Hf3S2Se2Te2 (space group P3m1), +5.4% shear strain between [1-100] and [0001]; HSE06+D3(BJ); density of states within about 0.2 eV of the Fermi energy 0.078 states/eV per atom
Ga2S2Te (space group R-3m), biaxially strained by -3% in the (0001) plane, cell otherwise fixed; HSE06+D3(BJ); density of states within about 0.2 eV of the Fermi energy 0.175 states/eV per atom
C15 ZrCo2 (space group Fd-3m), +0.5% biaxial strain in the (001) plane; LAK; density of states within about 0.2 eV of the Fermi energy 1.234 states/eV per atom
LaGdNi4Ga2 (space group P-6m2), 4 GPa; GGA-PBEsol; density of states within about 0.2 eV of the Fermi energy 0.596 states/eV per atom; DOS spin polarization near E_F -0.12 %; maximum spin magnetic moment on a single atom 6.942 μ_B
Ca4Ga3Ge (space group Pmm2); r²SCAN; density of states within about 0.2 eV of the Fermi energy 0.554 states/eV per atom
Gd2AgZn (space group P4/mmm), under biaxial strain of +1% in the (001) plane; GGA-PBEsol; density of states within about 0.2 eV of the Fermi energy 0.868 states/eV per atom; mean carrier speed at the Fermi energy 2.870 10⁵ m/s; DOS spin polarization near E_F -1.06 %; maximum spin magnetic moment on a single atom 7.130 μ_B; strain-induced change in total energy 1.082 meV per atom; mean in-plane normal stress in the tension-positive convention 0.814 GPa
CaInSi (space group P6_3/mmc), 2 GPa; HSE; density of states within about 0.2 eV of the Fermi energy 0.299 states/eV per atom
Au2Al2C3 (space group R3m), 3 GPa; r2SCAN+D4; density of states within about 0.2 eV of the Fermi energy 0.380 states/eV per atom
LaRh2P (space group Cmmm); GGA-PBEsol; density of states within about 0.2 eV of the Fermi energy 0.493 states/eV per atom
PtCu5In4 (space group P3m1); r²SCAN (remark: doubtful); density of states within about 0.2 eV of the Fermi energy 0.386 states/eV per atom
V3Mn3Ge2 (space group Pmm2); LDA; density of states within about 0.2 eV of the Fermi energy 0.788 states/eV per atom
ZrNi4Sb (space group F-43m); HSE; density of states within about 0.2 eV of the Fermi energy 0.116 states/eV per atom; DOS spin polarization near E_F -5.36 %; maximum spin magnetic moment on a single atom 0.466 μ_B
TiNb2Mn3 (space group P4/mmm), +3.6% uniaxial strain along [001]; GGA-PBEsol (remark: doubtful: the average over energy may be far from the value at the Fermi level itself, and can even change the other way); density of states within about 0.2 eV of the Fermi energy 0.766 states/eV per atom
AgCu3 (space group P4/nmm); GGA-PBEsol; density of states within about 0.2 eV of the Fermi energy 0.289 states/eV per atom
VHf2Se6 (space group P-31m); BEEF-vdW; density of states within about 0.2 eV of the Fermi energy 0.520 states/eV per atom; DOS spin polarization near E_F 80.83 %; maximum spin magnetic moment on a single atom 1.366 μ_B
CuCo2Sn2 (space group Pmma), under biaxial strain of -0.8% in the (100) plane; r²SCAN; density of states within about 0.2 eV of the Fermi energy 0.432 states/eV per atom; DOS spin polarization near E_F -4.57 %; maximum spin magnetic moment on a single atom 0.849 μ_B